| formula | symmetry | functional | remark | formation energy [eV per atom] |
|---|---|---|---|---|
| CoAuSn$_{4}$ | P4/mmm, No. 123 | DFT (r2SCAN) | - | 0.02 |
| Ca2IrCuN2 | Pmmm | DFT (LDA) | doubtful: it includes the strain energy of another functional's geometry | -0.79 |
| ZrPd$_{3}$Au$_{2}$ | Cmmm, No. 65 | hybrid DFT (HSE06) | - | -0.67 |
| K2SiCl6 | Fm-3m | hybrid DFT (HSE06) | - | -1.59 |
| SrZn2Ga | R-3m | DFT (r2SCAN) | - | -0.28 |
| Sr$_{4}$SbBiO | I4mm, No. 107 | r2SCAN+D3(BJ)-ATM | - | -1.80 |
| CsTiO$_{6}$Cl | P312, No. 149 | MACE-MPA-0 (machine-learned potential) | - | -0.98 |
| Sc$_{2}$LaSi$_{6}$ | P6/mmm, No. 191 | PET-OMat-S (machine-learned potential) | - | -0.43 |
| Cu2GaAl3 | P-4m2 | DFT (r2SCAN) | - | -0.19 |
| RuGe2 | C2/m | BLYP | - | -0.08 |
| SrAg$_{2}$S$_{2}$ | P$\bar{3}$m1, No. 164 | DFT (LDA) | doubtful: it includes the strain energy of another functional's geometry | -0.99 |
| Ta$_{4}$W | R$\bar{3}$m, No. 166 | RPA@r2SCAN | - | -0.03 |
| Rb$_{2}$BaCd$_{2}$O$_{4}$ | C2/m, No. 12 | MS1 | - | -1.49 |
| PtGaGe | F$\bar{4}$3m, No. 216 | hybrid DFT (HSE06) | - | -0.57 |
| Hf$_{2}$ZrTi$_{3}$Nb$_{3}$Ga$_{3}$ | Cmm2, No. 35 | PET-OMAD-S (machine-learned potential) | - | -0.28 |
| LiVF$_{6}$ | C2/m, No. 12 | DFT (r2SCAN) | - | -3.04 |
| Ba$_{2}$CoIr$_{3}$As$_{4}$ | C222, No. 21 | PET-OMat-S (machine-learned potential) | - | -0.62 |
| MgScGa6 | P4/mmm | r2SCAN+D3(BJ) | - | -0.28 |
| CaZrGe$_{2}$O$_{7}$ | C2, No. 5 | DFT-PBEsol | - | -2.52 |
| Na$_{2}$HOBr | P2$_{1}$/m, No. 11 | r2SCAN+D4 | - | -1.65 |
| CsRb$_{2}$InBr$_{3}$Cl | Pm, No. 6 | SCAN+rVV10 | - | -1.81 |
| V$_{2}$GeSi$_{3}$ | Amm2, No. 38 | MS-PBEl | - | -0.30 |
| BaSrZnGa | R3m, No. 160 | PET-OMat-S (machine-learned potential) | - | -0.27 |
| WTi2C2Si | P63/mmc | DFT (r2SCAN) | - | -0.64 |